Simulation summary

Crystal	Space group	Functional	Remark	Result
Mn4N3	P4/mmm	DFT (r2SCAN)	-	mass density 6.12 g/cm3; formation energy with respect to competing phases 17 meV atom⁻¹; E_coh 4.47 eV atom⁻¹; DOS at the Fermi level 0.32 per eV per atom
NiLi2N	P6/mmm	DFT (r2SCAN)	-	formation energy from the elements -0.39 eV atom⁻¹
ReMoCl7	P1	r2SCAN+U	-	V/N 25.9 Å³/atom
stage-1 LiC6	-	DFT (r2SCAN)	-	net spin moment 0.00 μ_B/atom
Ni2NbO3F3	Pmn21	r2SCAN+U	-	mass density 5.08 g/cm3
PbCs4SBr4	Pmm2	r2SCAN+rVV10	-	mass density 4.98 g/cm3; formation energy with respect to competing phases 44 meV atom⁻¹; E_coh 3.26 eV atom⁻¹
CrSc2MnO6	P21/c	DFT (r2SCAN)	-	degree of spin polarisation of a current flowing in the best direction 0.0 %; maximum altermagnetic splitting ΔE_max 0.00 eV; average altermagnetic spin splitting 0.000 eV; energy gain of the most stable altermagnetic configuration over the lowest non-altermagnetic one -0.5 meV per magnetic atom
InCrS2	R3m	r2SCAN+rVV10	the magnetic order is undecided	max. atomic moment 2.79 μB; saturation magnetization 0.45 T; abs((N_↑ − N_↓)/(N_↑ + N_↓)) at EF 75 %; lowest energy among non-FM spin configurations, referenced to FM 2.6 meV per magnetic atom